Computed values

Crystal, Symmetry, Method, Remark, Bulk modulus [GPa]
ordered Cs₁.₅K₀.₅Ag₂TiTe₄, Amm2, PET-OMat-S+D3(BJ) (machine-learned potential), -, 22
ordered In₀.₅Al₀.₅GaO₃, R3, MACE-MPA-0 (machine-learned potential), -, 186
ordered Cd₀.₅Hg₀.₅S₀.₅Te₀.₅, R3m, Stillinger-Weber (force field), -, 51
Ru3IrO8, P2/m, LDA, -, 311
Ti₃CN₂, C2/m, SevenNet-l3i5 (machine-learned potential), -, 258
SnSeS, Imma, PET-MAD-S 1.6 (machine-learned potential), -, 43
ordered Cs₀.₅K₀.₅Cl, P4/mmm, LDA, -, 26
Ga₃AlIn₂N₆, P31m, PBEsol, -, 169
PdPtCu₆, Fm3̄m, PET-OMat-S (machine-learned potential), -, 164
ordered Sn₀.₅SiGe₁.₅N₄, Pm, PBEsol, -, 144
SrZrO2, R3m, PBEsol, -, 75
MnFeNi₂, Pmmm, SevenNet-0 (machine-learned potential), not the ground state, 115
ordered H₂Mg₀.₅Cd₀.₅O₂, C2/m, SevenNet-0+D3(BJ) (machine-learned potential), -, 54
Au₂CuSn₃, R3̄c, PBEsol, -, 91
CoCu₂, I4/mmm, EAM (force field), -, 129
ordered YInAl₁.₅Ga₀.₅O₆, R3, SevenNet-l3i5+D3(BJ) (machine-learned potential), -, 176
In₂GaSb₃, P3m1, PET-OMAD-S (machine-learned potential), -, 43
Ta₂NbAl₉, C2/m, PET-OMat-S (machine-learned potential), -, 128
Ga₄Al₄N₄AsP₃, R3m, MACE-MPA-0 (machine-learned potential), -, 89
ordered AlSb₀.₂₅As₀.₇₅, P4̄3m, PBE, -, 62
InAl2PAs2, I-4m2, PET-MAD-S 1.6 (machine-learned potential), -, 67
Li4Na3AgS4, P-43m, SevenNet-0 (machine-learned potential), -, 38
ordered In₀.₂₅Ga₀.₂₅Al₀.₅P, R3m, GFN1-xTB (tight binding), -, 70
CoPd₂Ni₃, Amm2, MACE-MPA-0 (machine-learned potential), -, 189